At the r²SCAN+rVV10 level, monoclinic SnTeO4F2 (P2_1, #4) (spin-paired calculation) shows a ΔH_f of -1.66 eV/atom. At the r²SCAN+rVV10 level, triclinic KNaSi2O5 (P-1, #2) shows a G of 26 GPa and a Young's modulus of elasticity of 62 GPa. According to HSE06 hybrid DFT, SrCdHf2O6 (Pmc21) has a computed energy band gap of 4.56 eV. According to r2SCAN meta-GGA, cubic Ta3Zn (Pm-3n, #223) has a mean atomic volume of 17.0 A^3/atom. At the r2SCAN meta-GGA level, hexagonal Ca2PbF6 (P-6, #174) shows a computed direct gap E_g^dir of 4.37 eV. At the r2SCAN meta-GGA level, trigonal SnV2CS2 (P-3m1, #164) (remark: the magnetic order is undecided) shows a net spin moment of 0.02 Bohr magnetons per atom. According to r²SCANh, orthorhombic Sr4SiTeSe (I2_12_12_1, #24) has a mean atomic volume of 32.7 A^3/atom. At the r2SCAN meta-GGA level, monoclinic BaPbIn2Ge8N14 (Cm, #8) shows a ΔH_f of -0.21 eV/atom. According to HSE06 hybrid DFT, K2Ba2ZrTiTa2O12 (R-3m) has a computed direct gap E_g^dir of 3.60 eV. At the G0W0@r²SCAN (with r²SCAN's spin-orbit coupling added) level, Cs6AlSb3 (P21/m) shows a computed G0W0+SOC direct band gap of 1.74 eV and a computed offset of the smallest direct gap above the band gap in G0W0 with SOC of 0.15 eV. According to r2SCAN meta-GGA, monoclinic La2TiVO6(2 1 -1) (P2_1/c, #14) has an E_surf of 1.29 J m-2. At the r²SCAN+D4 level, monoclinic silver bismuth tetraiodide (P2/c, #13) shows a ρ of 5.91 g cm⁻³ and a signed distance to the hull of all other phases (positive above) of 6 meV per atom. According to r2SCAN meta-GGA, BaCaU2Pt4 (P2/c) has a mean atomic volume of 24.7 A^3/atom. According to HSE06 hybrid DFT, hexagonal K5PS (P6_3/mmc, #194) has a computed direct gap E_g^dir of 1.21 eV. At the the RPA on parting layers (on PBEsol's orbitals, with r²SCAN+D4's spacing and relaxation) level, monoclinic VO2(IO3) (Pc, #7) shows an exfoliation energy per unit area at the RPA level of 33.9 meV Å⁻². According to r²SCAN+rVV10, trigonal NbSeS (P321, #150) has a mean atomic volume of 21.9 A^3/atom. According to r2SCAN meta-GGA, monoclinic RbTlIn6Ga4O16 (P2/m, #10) has a ΔH_f of -1.82 eV/atom. According to r2SCAN meta-GGA, rhombohedral HfNi3Cu2 (R3m, #160) has a mean energy for a set of vacant lattice sites of 1.70 eV. According to r2SCAN meta-GGA, orthorhombic LiZn2Be2AlS6 (Pna2_1, #33) has a ΔH_f of -1.20 eV/atom. At the r2SCAN meta-GGA level, tetragonal Cu23Au7Tl2 (I4/mmm, #139) shows a Wulff-shape surface energy Σγ_hkl A_hkl/ΣA_hkl of 0.70 J m-2, a proportion of the equilibrium particle surface occupied by the dominant facet type of 64 %, a particle flatness (Wulff model) of 3.52, a degree of elongation of the equilibrium particle shape of 1, an equilibrium crystal shape (ECS) sphericity Ψ of 0.71 and a formation energy at a particle size of 5 nm of 0.109 eV/atom. According to r2SCAN meta-GGA, rhombohedral NdYB2N4(01-12) (R32, #155) has an E_surf of 1.41 J m-2. At the r²SCAN+U level, monoclinic FeAl5B3As8O32(AsO4) (C2, #5) (remark: the magnetic order is undecided) shows a net spin moment of 0.09 Bohr magnetons per atom. According to r²SCAN+rVV10, tetragonal SrSn2Bi (P4/mmm, #123) has a net spin moment of 0.00 Bohr magnetons per atom. According to HSE06 hybrid DFT, Ca3Ga3Ge2NbO14 (P321) has a mean atomic volume of 12.7 A^3/atom. According to r²SCAN+rVV10, LaBi2SbS6 (P21/m) has a computed energy band gap of 1.35 eV. At the r2SCAN meta-GGA level, monoclinic Rb7Bi4Hf3TaO18 (Pm, #6) shows a ΔH_f of -2.28 eV/atom. According to r2SCAN meta-GGA, the (110) surface of Mo3Pd2 (I4/mmm) has an E_surf of 2.12 J m-2. According to DFT (PBEsol), 6H-Ba3Fe2TeO9 has a computed direct gap E_g^dir of 0.44 eV. According to DD-r²SCANH with spin-orbit coupling, monoclinic Li4Ca3Ge2N6 (C2/m, #12) has a computed energy band gap of 4.56 eV. According to r²SCAN+U, triclinic BeTi16V7O40 (P1, #1) has a bulk modulus K of 179 GPa. At the r2SCAN meta-GGA level, trigonal Hf5PbSnB8 (P3m1, #156) shows a Wulff-shape surface energy Σγ_hkl A_hkl/ΣA_hkl of 0.78 J m-2, a proportion of the equilibrium particle surface occupied by the dominant facet type of 79 %, a particle flatness (Wulff model) of 6.81, a degree of elongation of the equilibrium particle shape of 1, an equilibrium crystal shape (ECS) sphericity Ψ of 0.53 and a formation energy at a particle size of 5 nm of -0.712 eV/atom. At the r²SCAN+U level, trigonal Ba2CdMnO4(10-11) (P3_121, #152) shows an E_surf of 0.75 J m-2.